Task: estimate the MACE-MPA-0 (machine-learned potential) result for Mg2Zn5O7 [Imm2] (ordered Imm2 structure with 43% unlike-atom pairs).
Answer: ΔE relative to the Imm2 ordered structure (29% unlike pairs) -2.384 meV per atom